Calculated properties

r2SCAN run on half-Heusler lithium zinc nitride finished: magnetic moment = 0.00 μB/atom
r2SCAN run on orthorhombic RbReN2S in Pbcm finished: density = 4.29 g/cm³, cohesive energy = 4.63 eV/atom